{"formula": "wurtzite AlP", "sg": "P63mc", "case": "(11-20) surface, 11.7 Å film", "xc": "PBE0@PBE", "electron affinity [eV]": 3.34}
{"formula": "thenardite (Na2SO4)", "sg": "Fddd", "case": "(010) surface, 7.3 Å film", "xc": "LDA", "electron affinity [eV]": 2.18}
{"formula": "GeSiO4", "sg": "P21", "case": "(100) surface, 4.3 Å film", "xc": "PBEsol", "electron affinity [eV]": 4.12}
{"formula": "ordered Ga0.4Al0.6As", "case": "(100)-oriented film, about 8 Å thick ({110} on the underlying cubic axes)", "xc": "r²SCAN", "electron affinity [eV]": 4.02}